| Compound | System | Functional | Quadrupole coupling eQVzz/h of ²⁷Al [MHz] | Net spin on the atom (in its Voronoi cell) [electrons] |
|---|---|---|---|---|
| α-Al2O3 | lanthanum dopant on an aluminum site adjacent to an yttrium dopant on an aluminum site, charge -1, spin 1/2, about C1 symmetry, nucleus: Al with 6 O at 1.80 to 1.99 Å, 4.72 Å from the atom with the most spin | DD-PBE0 on HSE06 geometries | -5.98 | 0.009 |
| AlN | calcium dopant on an aluminum site adjacent to a zirconium dopant on an aluminum site, charge +1, spin 1/2, about C1 symmetry, nucleus: Al with 4 N at 1.85 to 1.90 Å, 1.9 Å from the atom with the most spin, the lower in isotropic coupling's size of 2 such | PBEsol on HSE06 geometries | 4.61 | -0.002 |